DFT results

* Nd$_{3}$SbTe$_{3}$ (space group P2$_{1}$3, no. 198): r²SCAN+rVV10 (remark: 4f moments left out) net moment 0.0 μB/atom
* Zr2SnO6 (space group P42/mnm): HSE06 computed least direct gap 4.38 eV, computed band gap with spin-orbit coupling 4.39 eV, density 5.84 g/cm³, energy above competing phases 58 meV/atom
* TlCuMgCdS$_{4}$ (space group I-4, no. 82): r²SCAN+rVV10 density 4.85 g/cm³, energy above competing phases 40 meV/atom, cohesive energy 3.48 eV/atom
* tetragonal perovskite NaTaO$_{3}$: r²SCAN+rVV10 computed band gap 2.8 eV; vs observed: NaTaO3 (perovskite, Pnma): band gap 4.0 eV (powder, solid-state synthesis at 850 °C)
* TaMo$_{5}$Te$_{8}$ (tantalum molybdenum telluride) (space group P3$_{1}$, no. 144), (01-12) surface: r²SCAN surface energy 0.4 J/m2
* Mo6C5 (space group P63/mmc), (10-11) surface: r²SCAN work function 5.0 eV
* weberite-type Ag$_{2}$Te$_{2}$O$_{7}$(0 0 1) surface: r²SCAN work function 6.1 eV
* Tl$_{2}$GeO$_{3}$ (space group C2/c, no. 15): HSE06 computed least direct gap 2.64 eV, computed band gap with spin-orbit coupling 2.54 eV, density 7.11 g/cm³, energy above competing phases 30 meV/atom
* Ca2Al2O5 (space group Ima2), ion: Cu, by: interstitial, directions: 1: a search for hops corrected in HSE06 (with a learned potential, which alone relaxed some or all structures) (remark: here with no correction for the supercell's size) migration barrier for interstitial Cu along the easiest path, by HSE06 0.46 eV
* KGdCuWO6 (space group P21): r²SCAN computed least direct gap 1.57 eV
* NbV$_{7}$S$_{14}$ (niobium vanadium sulfide) (space group P-3, no. 147): r²SCAN density 3.76 g/cm³, energy above competing phases 53 meV/atom, cohesive energy 4.77 eV/atom, states at Fermi level 0.25 per eV per atom
* ScZrC (scandium zirconium carbide) (space group F-43m, no. 216), neutral carbon vacancy (VC): r²SCAN change of the net moment by a vacancy 0.00 μB
* RhPd$_{3}$Si$_{2}$ (rhodium palladium silicide) (space group Pmc2$_{1}$, no. 26): r²SCAN density 9.48 g/cm³, energy above competing phases -15 meV/atom, cohesive energy 5.25 eV/atom, states at Fermi level 0.26 per eV per atom
* GaSnSbO$_{6}$(1 1 0) surface (space group P4$_{2}$nm, no. 102): r²SCAN ionization energy 7.6 eV
* Pd$_{5}$Tl intermetallic (space group Pmm2, no. 25): r²SCAN density 12.71 g/cm³, energy above competing phases 36 meV/atom, cohesive energy 3.89 eV/atom, states at Fermi level 0.94 per eV per atom
* InMoO$_{4}$ (indium molybdenum oxide) (space group P-3m1, no. 164): HSE06 computed least direct gap 4.20 eV, computed band gap with spin-orbit coupling 4.10 eV
* AgBi$_{3}$ intermetallic (space group Imm2, no. 44), (0 1 0) surface: r²SCAN+rVV10 surface energy 0.4 J/m2
* Sc$_{3}$B$_{5}$Sb (space group P-3m1, no. 164): r²SCAN volume 13 Å³/atom
* Sr$_{2}$CdS$_{3}$ (strontium cadmium sulfide) (space group P-3m1, no. 164): G₀W₀@r²SCAN (with r²SCAN's spin-orbit coupling added) computed least direct gap by G0W0 with spin-orbit coupling 3.88 eV, computed excess of the least direct gap over the band gap by G0W0 with spin-orbit coupling 0.05 eV
* Zn$_{3}$GaS$_{4}$Br(0 0 1) surface (space group I-4, no. 82): DD-RSH-CAM, as a correction to r²SCAN+rVV10 ionisation energy by DD-RSH-CAM 8.31 eV, electron affinity by DD-RSH-CAM 5.19 eV
* Ti$_{5}$GeC$_{2}$N$_{2}$ (space group R-3m, no. 166): r²SCAN energy of formation -1.3 eV/atom
* PdIn$_{2}$O$_{4}$ (palladium indium oxide) (space group P2$_{1}$/c, no. 14): HSE06 computed least direct gap 2.74 eV, computed band gap with spin-orbit coupling 2.00 eV
* CuCd2InS4 (space group I-42m): r²SCAN volume 23 Å³/atom
* Bi$_{15}$MoAs$_{8}$S$_{12}$ (space group P3m1, no. 156): r²SCAN+rVV10 volume 26 Å³/atom
* Ba3V6O17(O2) (space group P1): r²SCAN0 computed band gap 4.5 eV
* Ta$_{9}$In$_{3}$N$_{4}$ (tantalum indium nitride) (space group P6$_{3}$/mcm, no. 193), (0001) surface: r²SCAN (remark: on (0001), next to In) barrier to splitting gaseous H2 in r2SCAN 1.04 eV, transition-state energy for splitting H2 in r2SCAN 1.04 eV, energy of H2's fragments side by side in r2SCAN 0.43 eV
* Zn$_{3}$WN$_{4}$ (zinc tungsten nitride) (space group Pmn2$_{1}$, no. 31): HSE06 energy of formation -0.3 eV/atom
* F5 Mo2 O4 Rb1 (space group Imm2): HSE06+D3 energy of formation -2.4 eV/atom
* CaAgAsO4 (space group Pnma): HSE06 volume 15 Å³/atom
* Hf3Sb2 (space group I4/mmm): r²SCAN energy of formation -0.4 eV/atom
* Rh5Ge3 (space group Pbam), (100) surface: r²SCAN adsorption energy of whole CH4 in r2SCAN -0.34 eV
* In$_{2}$S (indium sulfide) (space group P6$_{3}$/mmc, no. 194), (11-26) surface: r²SCAN (remark: perhaps lowered by a distortion) surface energy 0.1 J/m2